Computed values

crystal & case & theory & remark & absolute IR intensity A per cell (E-field perpendicular to the surface) [km/mol] \\
\hline
pristine Si(001)(2×1) & band of the antisymmetric Si-H stretch of SiH2 bonded to Si (one mode per cell) at the reacting site after the step Si2H6(g) → Si2H5* + H* (at the two atoms of one dimer (bare Si and bare Si)), computational cell 2.4 nm² in area & r2SCAN+rVV10 & not checked against measurements; this method's intensities are noisy on Si and Ge, and weak ones by twofold or more; the product may have lower forms & 38 \\
α-cristobalite SiO2(101) with 4.9 single silanols per nm² & band of the Hf-O stretch of OH bonded to Hf (mixed with the bend of OH bonded to Hf; the 2nd highest in wavenumber of 3 such; one mode per cell) at the reacting site before the step Hf-O-H* + HfCl4 → Hf-O-HfCl3* + HCl (earlier: HfCl4 binds at O-H and loses Cl as HCl, then H2O replaces the grafted group's Cl with OH, releasing HCl (three times)), 1.6 nm² cell & r2SCAN+rVV10 & not checked against measurements; less sure, as it couples to atoms that were held & 0.9 \\